HSE06 predicts that fluorite HfO2 has a calculated direct gap E_g^dir of 5.41 eV, a mass density of 10.82 g/cm^3 and a formation energy ΔE_cp relative to the most competing phases of 76 meV/atom. When it is measured, the density is 10.43 g/cm³ (cubic). When HfO2 (phase not stated) is measured, the smallest direct gap is 5.9 eV.

r²SCAN predicts that TaW3B4 (Imm2) has a total magnetic moment per atom of 0.00 μB/atom.